Computed values

PBE0+SOC predicts that AgGa2SbTe2 (I-4m2, No. 119) (on the lattice of AgGa2AsTe2) has a calculated VBM–CBM gap of 1.09 eV. r2SCAN predicts that ZnLa2VO6 (R-3, No. 148) has an atomic volume of 12.0 A^3/atom. r2SCAN gives Lu4S4TeSe (C2/m, No. 12) a calculated VBM–CBM gap of 2.09 eV. HSEsol predicts that Mg3Cd2 (C2/m) has an average DOS within approximately ±0.4 eV of the Fermi level of 0.274 states/eV per atom.